Computed values

Pt7Y6Sr4Si3 (Amm2), no spin; r²SCAN+rVV10; enthalpy of formation: -0.99 eV/atom
Ti8Sc2As11 (P-6m2); r2SCAN meta-GGA; enthalpy of formation: -1.06 eV/atom
LuNaO2 (C2/c); r2SCAN meta-GGA; enthalpy of formation: -3.06 eV/atom
BePtSi (Pnma); r2SCAN meta-GGA; enthalpy of formation: -0.55 eV/atom
AlTlSi2As4 (Ima2); r²SCAN+rVV10; enthalpy of formation: -0.07 eV/atom
Al3Ra (Cmcm); r2SCAN meta-GGA; enthalpy of formation: -0.14 eV/atom
GaPrGe (I4_1md); r2SCAN meta-GGA; enthalpy of formation: -0.82 eV/atom
BaSrP2O7 (Cmc21); r²SCAN+rVV10; enthalpy of formation: -3.04 eV/atom
HgLu2S4 (P-1); r2SCAN meta-GGA; enthalpy of formation: -1.70 eV/atom
Tc8W7 (Fm-3m); r²SCAN+rVV10; enthalpy of formation: 0.77 eV/atom
BaSnGe3O9 (P-6c2); r2SCAN meta-GGA; enthalpy of formation: -2.09 eV/atom
AuCsH2 (P4/mmm); r2SCAN meta-GGA; enthalpy of formation: -0.30 eV/atom
Sn2Cu7S8 (F-43m); r2SCAN meta-GGA; enthalpy of formation: -0.35 eV/atom
Fe12HgO13Cl12 (P2_1/m); r²SCAN+U+rVV10; enthalpy of formation: -1.37 eV/atom
BaNaH3 (Pnma); r2SCAN meta-GGA; enthalpy of formation: -0.47 eV/atom
AlSrH4Cl (Pmmn); GGA-PBE; enthalpy of formation: -0.64 eV/atom